Computed values

Compound	Symmetry	System	Method	Mean density of states in a window of roughly ±0.4 eV centred on E_F [states/eV per atom]
TaZn2Ga4	I4/mmm	-	hybrid DFT (HSE06)	0.303
cubic perovskite BaMoO3	-	lanthanum atom occupying a barium lattice site (LaBa), 1 of 8 replaced	HISS	0.312
TiMo2AlC2	P63/mmc	-	DFT-PBEsol	0.437
Mg4SrZn	Pmma, No. 51	neutral missing zinc atom (VZn), 48-atom supercell	BEEF-vdW	0.500